Simulation summary

clean Ru(0001) surface, reaction Hf(OtBu)4 → Hf(OtBu)3* + OtBu* (Hf(OtBu)4 = tetrakis(tert-butoxo)hafnium) at a full inhibitor layer of (dimethylamino)trimethylsilane (bound by SiMe3(NMe2) → SiC5H14N* + ½ H2; 1.9 per nm²), 1.57 nm² cell, gas at 10 Pa by transition-state theory on optB88-vdW//r2SCAN+rVV10 (remark: not checked against measurements; from a constrained structure, not a true saddle; the inhibitors move aside, over an unknown barrier; with estimated vibrations) → log10 of the surface reaction rate constant relative to the adsorbed state, k in s⁻¹, T = 250 °C -14.9
clean Cu(111) surface, reaction [C2H3O2]* + Hf(NO3)4 → NO3* + [C2H3O2]Hf(NO3)3* at a full inhibitor layer of acetic acid (bound by AcOH → C2H3O2* + ½ H2; 6.7 per nm²), less one molecule per cell,, 1.48 nm² cell, gas at 10 Pa by transition-state theory on rev-vdW-DF2//r2SCAN+rVV10 (remark: not checked against measurements; from a constrained structure, not a true saddle; the top may be a constrained point on the way into the layer; with estimated vibrations) → log10 of the surface reaction rate constant relative to the adsorbed state, k in s⁻¹, T = 250 °C 10.5
OH-terminated amorphous SiO2 (4.1 OH nm⁻²), reaction [C2H3O2]* + Hf(MeCp)2Me(OMe) → Me* + [C2H3O2]Hf(MeCp)2(OMe) (Hf(MeCp)2Me(OMe) = methoxo(methyl)bis(methylcyclopentadienyl)hafnium) at a full inhibitor layer of acetic acid (bound by AcOH + OH* → C2H3O2* + H2O; 3.4 per nm²), less one molecule per cell,, 1.45 nm² cell, gas at 10 Pa by transition-state theory on HSE06-D3(BJ)//r2SCAN+rVV10 (remark: not checked against measurements; an unconfirmed saddle; one patch of a glass that a learned potential made; the slab has a lower form; with estimated vibrations) → log10 of the surface reaction rate constant relative to the adsorbed state, k in s⁻¹, T = 250 °C -8.1
OH-terminated amorphous HfO2 (6.7 OH nm⁻²), reaction [I]* + Hf(NMe2)4 → NMe2* + [I]Hf(NMe2)3 (Hf(NMe2)4 = tetrakis(dimethylamido)hafnium) at a full inhibitor layer of iodoethane (bound by EtI → C2H5* + I*; 1.7 per nm²), 1.19 nm² cell, gas at 10 Pa by transition-state theory on optB88-vdW//r2SCAN+rVV10 (remark: not checked against measurements; crowded by its periodic images; from a constrained structure, not a true saddle; one patch of a glass that a learned potential made; the constraint may raise the top; with estimated vibrations) → log10 of the surface reaction rate constant relative to the adsorbed state, k in s⁻¹, T = 250 °C 8.9
Cu2O(100) with 5.6 bridging OH per nm² (a model of copper's native oxide), reaction HfCp2Me2 → Hf(C5H5)2Me* + Me* (with one of the surface's OH pulled off it and onto the Hf in the product's settled form, so that the unit has no bond to the surface; HfCp2Me2 = bis(cyclopentadienyl)dimethylhafnium), 1.43 nm² cell, gas at 10 Pa by transition-state theory on optB88-vdW//r2SCAN+rVV10 (remark: r2SCAN+rVV10 missed its lab check on sticking probabilities; with estimated vibrations) → log10 of the surface reaction rate constant relative to the adsorbed state, k in s⁻¹, T = 250 °C 1.2
amorphous MoO3 with 4.1 OH/nm² (model of the native oxide on Mo), reaction Ru(C6H6)(chd) → C12H13Ru* + H* (by C-H scission; Ru(C6H6)(chd) = (benzene)(1,3-cyclohexadiene)ruthenium), 1.46 nm² cell, gas at 10 Pa by transition-state theory on optB88-vdW//r2SCAN+rVV10 (remark: r2SCAN+rVV10 missed its lab check on sticking probabilities; a lower path may exist; an upper limit; its electronic state is in doubt; one patch of a glass that a learned potential made; with estimated vibrations) → log10 of the surface reaction rate constant relative to the adsorbed state, k in s⁻¹, T = 250 °C -1.8
OH-terminated amorphous Ta2O5 (4.7 OH nm⁻²), reaction [C2H3O2]* + MoCl5 → Cl* + [C2H3O2]MoCl4* at a full inhibitor layer of acetic acid (bound by AcOH + OH* → C2H3O2* + H2O; 3.9 per nm²), less one molecule per cell,, 1.27 nm² cell, gas at 10 Pa by transition-state theory on rev-vdW-DF2//r2SCAN+rVV10 (remark: not checked against measurements; a higher saddle may lie on the way; an unconfirmed saddle; one patch of a glass that a learned potential made; other bonds change too; the slab has a lower form; with estimated vibrations) → log10 of the surface reaction rate constant relative to the adsorbed state, k in s⁻¹, T = 400 °C 9.1
amorphous WO3 with 4.1 OH/nm² (model of the native oxide on W), reaction Ru(tmm)(CO)3 → Ru(tmm)(CO)2* + CO (Ru(tmm)(CO)3 = tricarbonyl(trimethylenemethane)ruthenium), 1.46 nm² cell, gas at 10 Pa by transition-state theory on optB88-vdW//r2SCAN+rVV10 (remark: r2SCAN+rVV10 missed its lab check on sticking probabilities; one patch of a glass that a learned potential made; with estimated vibrations) → log10 of the surface reaction rate constant relative to the adsorbed state, k in s⁻¹, T = 250 °C -2.2
H-terminated Si(100)-(2×1), one H per surface dimer atom, reaction Si-H* + Ge2H6 → Si-GeH3* + GeH4, 1.18 nm² cell, gas at 10 Pa by transition-state theory on rev-vdW-DF2//r2SCAN+rVV10 (remark: this method missed its lab check on sticking probabilities; with estimated vibrations) → log10 of the surface reaction rate constant relative to the adsorbed state, k in s⁻¹, T = 250 °C -7.6
amorphous Si3N4 with 4.3 NH2 and 4.3 NH per nm², reaction Mo(MeCp)(CO)2(NO) → Mo(MeCp)(CO)(NO)* + CO (Mo(MeCp)(CO)2(NO) = dicarbonyl(methylcyclopentadienyl)(nitrosyl)molybdenum) at a full inhibitor layer of acetic acid (bound by AcOH + NH2* → C2H3O2* + NH3; 4.3 per nm²), less one molecule per cell,, 1.16 nm² cell, gas at 10 Pa by transition-state theory on HSE06-D3(BJ)//r2SCAN+rVV10 (remark: not checked against measurements; its edge-sharing tetrahedra may be unusually reactive; one patch of a glass that a learned potential made; the slab has a lower form; with estimated vibrations) → log10 of the surface reaction rate constant relative to the adsorbed state, k in s⁻¹, T = 250 °C -6.8
OH-terminated amorphous TiO2 (4.1 OH nm⁻²), reaction O-H* + MoO2Cl2 → O-MoO2Cl* + HCl at a full inhibitor layer of ethanol (bound by EtOH + OH* → C2H5O* + H2O; 4.1 per nm²), less one molecule per cell,, 1.46 nm² cell, gas at 10 Pa by transition-state theory on rev-vdW-DF2//r2SCAN+rVV10 (remark: not checked against measurements; from a constrained structure, not a true saddle; one patch of a glass that a learned potential made; the products lie above the transition state; with estimated vibrations) → log10 of the surface reaction rate constant relative to the adsorbed state, k in s⁻¹, T = 400 °C 4.8
amorphous Al2O3 with 7.2 OH per nm², reaction WF6 → WF5* + F* at a full inhibitor layer of bis(dimethylamino)dimethylsilane (bound by SiMe2(NMe2)2 + H* → SiC4H12N* + C2H7N; 1.8 per nm²), less one molecule per cell,, 1.11 nm² cell, gas at 10 Pa by transition-state theory on rev-vdW-DF2//r2SCAN+rVV10 (remark: not checked against measurements; from a constrained structure, not a true saddle; one patch of a glass that a learned potential made; other bonds change too; the slab has a lower form; the top may be a constrained point on the way into the layer; with estimated vibrations) → log10 of the surface reaction rate constant relative to the adsorbed state, k in s⁻¹, T = 400 °C 7.9